{"formula": "GaCaBaF7", "sg": "P2/c, monoclinic", "xc": "r2SCAN", "r.m.s. amplitude of vibration of gallium parallel to the a axis at 298 K [Å]": 0.084, "root mean square displacement (RMSD) of Ga along the crystallographic b axis at 298 K [Å]": 0.085, "Ga c-axis RMS displacement at 298 K [Å]": 0.078, "r.m.s. amplitude of vibration of fluorine parallel to the a axis at 298 K [Å]": 0.118, "root mean square displacement (RMSD) of F along the crystallographic b axis at 298 K [Å]": 0.120, "F c-axis RMS displacement at 298 K [Å]": 0.116}
{"formula": "monoclinic silicon pyrophosphate", "xc": "r2SCAN", "r.m.s. amplitude of vibration of silicon parallel to the a axis at 298 K [Å]": 0.056, "root mean square displacement (RMSD) of Si along the crystallographic b axis at 298 K [Å]": 0.059, "Si c-axis RMS displacement at 298 K [Å]": 0.059, "r.m.s. amplitude of vibration of phosphorus parallel to the a axis at 298 K [Å]": 0.056, "root mean square displacement (RMSD) of P along the crystallographic b axis at 298 K [Å]": 0.055, "P c-axis RMS displacement at 298 K [Å]": 0.054}
{"formula": "MgCrO4 (magnesium chromate)", "sg": "Cmcm, orthorhombic", "xc": "r2SCAN", "r.m.s. amplitude of vibration of magnesium parallel to the a axis at 298 K [Å]": 0.085, "root mean square displacement (RMSD) of Mg along the crystallographic b axis at 298 K [Å]": 0.087, "Mg c-axis RMS displacement at 298 K [Å]": 0.079, "r.m.s. amplitude of vibration of chromium parallel to the a axis at 298 K [Å]": 0.064, "root mean square displacement (RMSD) of Cr along the crystallographic b axis at 298 K [Å]": 0.071, "Cr c-axis RMS displacement at 298 K [Å]": 0.078}
{"formula": "Be2Ge2AsP3", "sg": "C2, monoclinic", "xc": "r2SCAN", "r.m.s. amplitude of vibration of arsenic parallel to the a axis at 298 K [Å]": 0.074, "root mean square displacement (RMSD) of As along the crystallographic b axis at 298 K [Å]": 0.073, "As c-axis RMS displacement at 298 K [Å]": 0.074, "r.m.s. amplitude of vibration of phosphorus parallel to the a axis at 298 K [Å]": 0.075, "root mean square displacement (RMSD) of P along the crystallographic b axis at 298 K [Å]": 0.074, "P c-axis RMS displacement at 298 K [Å]": 0.074}
{"formula": "AlMgY", "sg": "P-62m, hexagonal", "xc": "r2SCAN", "Y c-axis RMS displacement at 298 K [Å]": 0.084, "r.m.s. amplitude of thermal vibration of Y transverse to the c-axis at T = 298 K [Å]": 0.090, "Mg c-axis RMS displacement at 298 K [Å]": 0.101, "r.m.s. amplitude of thermal vibration of Mg transverse to the c-axis at T = 298 K [Å]": 0.095, "Al c-axis RMS displacement at 298 K [Å]": 0.084, "r.m.s. amplitude of thermal vibration of Al transverse to the c-axis at T = 298 K [Å]": 0.095}
{"formula": "Mg4CuO5", "sg": "C2/m, monoclinic", "xc": "r2SCAN", "r.m.s. amplitude of vibration of copper parallel to the a axis at 298 K [Å]": 0.062, "root mean square displacement (RMSD) of Cu along the crystallographic b axis at 298 K [Å]": 0.062, "Cu c-axis RMS displacement at 298 K [Å]": 0.072, "r.m.s. amplitude of vibration of magnesium parallel to the a axis at 298 K [Å]": 0.066, "root mean square displacement (RMSD) of Mg along the crystallographic b axis at 298 K [Å]": 0.063, "Mg c-axis RMS displacement at 298 K [Å]": 0.068}
{"formula": "Hf3GeO8", "sg": "I-42m, tetragonal", "xc": "r2SCAN", "Hf c-axis RMS displacement at 298 K [Å]": 0.064, "r.m.s. amplitude of thermal vibration of Hf transverse to the c-axis at T = 298 K [Å]": 0.061, "Ge c-axis RMS displacement at 298 K [Å]": 0.063, "r.m.s. amplitude of thermal vibration of Ge transverse to the c-axis at T = 298 K [Å]": 0.058, "O c-axis RMS displacement at 298 K [Å]": 0.075, "r.m.s. amplitude of thermal vibration of O transverse to the c-axis at T = 298 K [Å]": 0.079}
{"formula": "Rb2Tl2PdO6", "sg": "C2/m", "xc": "r2SCAN", "r.m.s. amplitude of vibration of palladium parallel to the a axis at 298 K [Å]": 0.063, "root mean square displacement (RMSD) of Pd along the crystallographic b axis at 298 K [Å]": 0.062, "Pd c-axis RMS displacement at 298 K [Å]": 0.080, "r.m.s. amplitude of vibration of oxygen parallel to the a axis at 298 K [Å]": 0.087, "root mean square displacement (RMSD) of O along the crystallographic b axis at 298 K [Å]": 0.087, "O c-axis RMS displacement at 298 K [Å]": 0.096}
{"formula": "La2SiO5", "sg": "C2/c", "xc": "r2SCAN", "r.m.s. amplitude of vibration of lanthanum parallel to the a axis at 298 K [Å]": 0.092, "root mean square displacement (RMSD) of La along the crystallographic b axis at 298 K [Å]": 0.085, "La c-axis RMS displacement at 298 K [Å]": 0.082, "r.m.s. amplitude of vibration of silicon parallel to the a axis at 298 K [Å]": 0.080, "root mean square displacement (RMSD) of Si along the crystallographic b axis at 298 K [Å]": 0.082, "Si c-axis RMS displacement at 298 K [Å]": 0.082}
{"formula": "EuHBr (europium hydride bromide)", "sg": "P4/nmm, tetragonal", "xc": "r2SCAN", "Eu c-axis RMS displacement at 298 K [Å]": 0.123, "r.m.s. amplitude of thermal vibration of Eu transverse to the c-axis at T = 298 K [Å]": 0.093, "H c-axis RMS displacement at 298 K [Å]": 0.161, "r.m.s. amplitude of thermal vibration of H transverse to the c-axis at T = 298 K [Å]": 0.158, "Br c-axis RMS displacement at 298 K [Å]": 0.123, "r.m.s. amplitude of thermal vibration of Br transverse to the c-axis at T = 298 K [Å]": 0.108}
{"formula": "BaLa2Te5O14", "sg": "C2/c, monoclinic", "xc": "r2SCAN", "r.m.s. amplitude of vibration of tellurium parallel to the a axis at 298 K [Å]": 0.089, "root mean square displacement (RMSD) of Te along the crystallographic b axis at 298 K [Å]": 0.092, "Te c-axis RMS displacement at 298 K [Å]": 0.096, "r.m.s. amplitude of vibration of oxygen parallel to the a axis at 298 K [Å]": 0.116, "root mean square displacement (RMSD) of O along the crystallographic b axis at 298 K [Å]": 0.137, "O c-axis RMS displacement at 298 K [Å]": 0.112}
{"formula": "MoNbSnO6", "sg": "P42nm, tetragonal", "xc": "r2SCAN+U", "O c-axis RMS displacement at 298 K [Å]": 0.067, "r.m.s. amplitude of thermal vibration of O transverse to the c-axis at T = 298 K [Å]": 0.078}